RP Sr₂HfO₄ (space group P42/ncm, zero stress) was studied in r2SCAN+rVV10 (remark: not checked against measurements), where its effective coordination number of Hf equals 6, its maximum Hf displacement from the ideal position equals 0.00 Å and its maximum O displacement from the ideal position equals 0.38 Å.